DFT (PBE) predicts that LaMn4C (Amm2) has a volume of 14 Å³ per atom.
SevenNet-0+D3(BJ) (machine-learned potential) gives BiVC₂ (P6₃mc, No. 186) (remark: doubtful: it relaxed to a cell whose proportions differ from the given one's by over 8%) a lowest optical phonon at the zone centre (negative if imaginary) of -25.52 cm⁻¹.
PBE0 predicts that InGa₂As₃ (P3m1, No. 156) has a calculated band gap of 1.3 eV.
DFT (PBE) predicts that a sheet of HfVS4 (+0.8% uniaxial strain in its plane, at right angles to a shortest lattice vector) has a transverse strain in the plane of -0.133 %.
DFT (PBE) predicts that wurtzite CdTe (P63mc) (+2% biaxial strain in the (0001) plane) has a lattice constant a of 4.769 Å, a lattice constant c of 7.558 Å, a density of 5.354 g/cm³, a mean distance to the nearest neighbour of 2.877 Å, a shortest distance from Cd to its first shell of neighbours of 2.877 Å and a longest distance from Cd to its first shell of neighbours of 2.897 Å. Measurements on unstrained CdTe (wurtzite, P63mc) find a = 4.57, c = 7.47 Å (298 K) and a density of 5.9 g/cm³ (300 K).
PET-OMat-S (machine-learned potential) gives CuPbH₃ (Pm3̄m, No. 221) a formation energy of 0.4 eV per atom.
non-SCC DFTB+LJ (tight binding) predicts that an isolated sheet of MoS₂ (+3% biaxial strain in its plane) has an electron effective mass of 0.56 electron masses.
DFT (PBEsol) predicts that Al4As3Sb (R3m) has a lattice constant a of 4.100 Å, a lattice constant c of 40.20 Å, a density of 3.868 g/cm³, a mean distance to the nearest neighbour of 2.481 Å, a shortest distance from Sb to its first shell of neighbours of 2.583 Å and a longest distance from Sb to its first shell of neighbours of 2.649 Å.
HSE06@PBE gives MgZnGe2O6 (R3) a calculated smallest direct gap of 4.941 eV.
PBE+D3(BJ) gives WVS₄ (P6̄m2, No. 187) (+3% biaxial strain in the (10-10) plane, other dimensions held) a mean distance to the nearest neighbour of 2.376 Å, a shortest distance from V to its first shell of neighbours of 2.348 Å and a longest distance from V to its first shell of neighbours of 2.367 Å.
revPBE gives CuSe (P63mc) a density of states within about 0.2 eV of the Fermi level of 0.729 states/eV per atom and a mean Fermi velocity of 4.841 10⁵ m/s.
DFT-LDA gives LaVO₃ (Pm3̄m, No. 221) a magnetic moment of 0.1 μB per atom.
PET-OMAD-S (machine-learned potential) gives Ga3PAs2 (Imm2) a lowest optical phonon at the zone centre (negative if imaginary) of 71.23 cm⁻¹.
WC predicts that AlGaO3 (R3c) has an electron effective mass of 0.34 electron masses.
Stillinger-Weber (force field) gives Cd₃ZnSe₄ (P3m1, No. 156) (+4.5% uniaxial strain along [11-20]) an energy relative to the unstrained cell of 13.43 meV/atom and a uniaxial stress, positive in tension of 3.592 GPa.
SevenNet-l3i5 (machine-learned potential) predicts that Cs₂HfBr₃I₃ (R3m, No. 160) has an elastic constant C44 of 3.16 GPa, a Poisson's ratio (Hill average) of 0.310, a longitudinal speed of sound in a polycrystal of 1.623 km/s, a transverse speed of sound in a polycrystal of 0.851 km/s and an elastic Debye temperature of 80.35 K.
DFT (PBEsol) predicts that cubic CsPbBr₃ has a lattice constant a of 5.866 Å, a density of 4.769 g/cm³, a mean distance to the nearest neighbour of 3.176 Å, a shortest distance from Pb to its first shell of neighbours of 2.933 Å and a longest distance from Pb to its first shell of neighbours of 2.933 Å. In the lab, it shows a = 5.874 Å (cubic perovskite). In the lab, CsPbBr3 (orthorhombic, Pnma) shows a density of 4.87 g/cm³ (300 K).
SCAN gives MgY2C2 (P-6m2) (remark: doubtful: it includes the strain energy of another functional's geometry) a formation energy of 0.1 eV per atom.
DFT (PBEsol) predicts that NbSi₃C₂Ge₂ (P3m1, No. 156) has a density of states within about 0.2 eV of the Fermi level of 0.375 states/eV per atom.
DFT (PBE) gives YScIn₂N₄ (Pmm2, No. 25) a calculated smallest direct gap of 1.403 eV.
DFT (PBEsol) predicts that an isolated sheet of CuF₂ (on the lattice of AgF2) has a largest spin moment on one atom of 0.654 μB.
r2SCAN meta-GGA gives MgCd₃S₂Se₂ (Cm, No. 8) an electron effective mass of 0.16 electron masses.
WC predicts that rutile-type ZrO2 (P42/mnm) (remark: doubtful: it includes the strain energy of another functional's geometry) has an energy relative to the fluorite structure of 34.81 meV/atom.
DFT (PBE) gives Cd₂HgSSe₂ (I4̄m2, No. 119) a lowest optical phonon at the zone centre (negative if imaginary) of 25.82 cm⁻¹.